First-principles data

a-SiO$_2$ (4.1 OH/nm²), N atom (bonded to 2 C and Al; accepting an H bond from O) of intact adsorbed Al(NMe2)3, adsorbate coverage of 0.69 per nm² by PBEsol ΔSCF on r2SCAN+rVV10 geometries (remark: not checked against measurements; one small patch, and a learned potential made the glass; the surface is metastable, as it has a lower form; at best metastable, as a reacted form is lower) → E$_b$(N 1s) − E$_b$(1s of N bonded to 2 C and Al in gaseous Al(NMe2)3) 0.54 eV
β-N$_4$Si$_3$, Re-on-Si substitution, charge -1, atom: N with 2 Si at 1.68 to 1.69 Å and 1 Re at 1.90 Å, 1.9 Å from the defect by HSE06 ΔSCF on r2SCAN geometries (remark: such values missed their lab check) → N 1s XPS chemical shift vs. the equivalent site in the defect-free crystal -0.97 eV, N 1s BE shift referenced to the mean over N sites in the pristine host -1.27 eV